DFT results

HISS run on Cl added to a Ga dangling bond backed by two As and one O, near the interface between Al₂O₃ and the cation-terminated (001) face of In₀.₅Ga₀.₅As, 0.3 Å inside In₀.₅Ga₀.₅As from interface 2, where its bottom cation-terminated (001) surface meets Al₂O₃ (remark: one site in one model; the site was built around H, so may be tight; a lower structure may be missing; the passivant also bonds to other atoms; not checked against measurements) finished: binding energy (positive if bound) relative to a free Cl atom (charge 0 before and after) = 4.00 eV, binding energy (positive if bound) relative to a free Cl atom (Fermi level at the VBM of In0.5Ga0.5As) = 2.61 eV, binding energy (positive if bound) relative to a free Cl atom (Fermi level at mid-gap of In0.5Ga0.5As) = 3.03 eV, binding energy (positive if bound) relative to a free Cl atom (Fermi level at the CBM of In0.5Ga0.5As) = 3.45 eV
r2SCAN run on BAs (F4̄3m, cubic), germanium on the arsenic sublattice at the As-core 90° Shockley partial dislocation, Burgers vector 1/6⟨112⟩, line along ⟨110⟩, glide plane (111), core structure: glide set, with the double-period reconstruction, one defect per 13.5 Å of line (remark: this method missed its lab check in Si; the clean core has a lower form, which was corrected for; includes the potential of a charged line, which depends on the cell) finished: binding energy to the dislocation (positive if they attract, Fermi level 0.11 eV above the valence band) = 1.14 eV, binding energy to the dislocation (positive if they attract, Fermi level 0.54 eV above the valence band) = 1.14 eV
r2SCAN on HSE06 geometries run on monoclinic HfO2 (P21/c), Y on Hf's site next to interstitial Li, charge -1, spin 1/2, about C1 symmetry, nucleus: O with 4 Hf at 2.11 to 2.25 Å, 2.14 Å from the atom with the most spin (remark: this charge is never the stable one) finished: quadrupole coupling eQVzz/h of ¹⁷O = -0.67 MHz, net spin on the atom (in its Voronoi cell) = 0.085 electrons
LDA run on TiO₂ in the rutile structure with B on 1 of the Ti sites and H on 1 of the interstitial sites in 16 formula units, most stable of the configurations considered, sp. gr. P1, a ≤ b (ideal rutile axes), single domain at 0 K, cell fixed at its stress-free shape and volume (remark: the same calculation in r2SCAN+rVV10 missed its lab check; the rutile cell can't hold a distortion that may lower it; the cell is polar, so this may be a frozen ferroelectric's response; undoped rutile TiO2 comes out much too soft) finished: mean static permittivity = 119, static permittivity along a = 96.7, static permittivity along b = 110, static permittivity along c = 151
r2SCAN on r2SCAN+rVV10 geometries run on bare, unpassivated (110) InAs, adsorbed product of the step Hf(NMe2)4 → Hf(NMe2)3* + NMe2*, areal coverage of 0.64 per square nanometer (remark: the product may have lower forms) finished: shift of the vacuum level by the adsorbate (relative to the adsorbate-free surface) = -0.62 eV
rev-vdW-DF2 run on Hf(MeCp)2 adsorbed on Hf/N-terminated HfN(100) finished: net Bader charge on the adsorbate = -0.18 e, work function change on adsorption (one adsorbate per 1.54 nm²) = -0.13 eV, highest harmonic wavenumber of the adsorbate = 3153 cm-1
rev-vdW-DF2 run on CH3OH adsorbed on Ir(111) precovered with 1.9 hfac per nm², 1.61 nm² cell, hfac: hexafluoroacetylacetonate finished: net Bader charge on the adsorbate = 0.16 e, work function change on adsorption = -0.31 eV, highest harmonic wavenumber of the adsorbate = 3188 cm-1
r2SCAN+rVV10 run on saturated GaAs(110) with one Ga–OH bond per topmost Ga and one As–H bond per topmost As, band of the Ga-O stretch of OH bonded to Ga (3 modes per cell) at the reacting site after the step O-H* + SiMe3(NMe2) → O-SiMe3* + HNMe2, simulation cell of 1.4 nm² (remark: not checked against measurements; the product may have lower forms) finished: infrared intensity (per cell, field normal to the surface) = 35 km/mol
DD-PBE0 on HSE06 geometries run on sapphire (Al₂O₃), silicon–silicon defect pair (Si_Al–Si_Al), charge -1, spin 1/2, about C3 symmetry, nucleus: Si with 3 O at 1.79 Å and 1 Si at 2.15 Å, part of the defect and with the most spin (remark: this charge is never the stable one; the isotropic part lacks core polarization) finished: isotropic ²⁹Si hyperfine coupling a = -1354 MHz, axial ²⁹Si hyperfine coupling b (A∥ = a + 2b) = -58.3 MHz
HSE06 on r2SCAN geometries run on amorphous In-Ga-O with In:Ga = 1:5, O atom (bonded to 1 In and 2 Ga; to 1 In and 3 Ga without the defect; 3.29 Å from the defect) at an O vacancy (charge 0; the missing O was bonded to 3 Ga; nearest metals Ga at 1.9 Å, Ga at 2.2 Å, Ga at 2.4 Å, Ga at 2.6 Å and Ga at 3.9 Å) (remark: such values missed their lab check; a learned potential made the glass) finished: quadrupole coupling C_Q of ¹⁷O = 3.82 MHz
ωB97M-V/SMD//B3LYP-D4 run on the aqueous cleavage of the Ge-Ge bond of GeH-Ge at a corner of a ten-atom cage cut from germanium and capped with H, as on a (111) face (a cluster model of germanium) by HF2⁻, 3 further explicit waters, etchant at 1 mol/L, direct path with no adduct (remark: this method missed its lab check; the change with temperature is unreliable; rough, as its top isn't a saddle; ωB97M-V's barriers for Ge and SiGe are far above those from measured etch rates) finished: Gibbs energy barrier at 80 °C (largest rise from the reactants or any minimum reached first) = 158.0 kJ/mol, log10 of the Eyring rate per bond in s⁻¹ (80 °C, 1 mol/L of etchant) = -10.5
HSE06-D3(BJ) on r2SCAN+rVV10 geometries run on bilayer of WSSe (Se-W-S from the bottom) on WSSe (S-W-Se from the bottom) sliding from AbA BcB to AbA CaC stacking, in-plane lattice strained -2% along both axes, site letters run upward, cations lowercase and anions uppercase (remark: not checked against measurements) finished: change in the electrostatic potential step (vacuum above minus below) = 53.7 mV, switchable 2D polarization (half the magnitude of the change in the vertical dipole per area) = 0.238 pC/m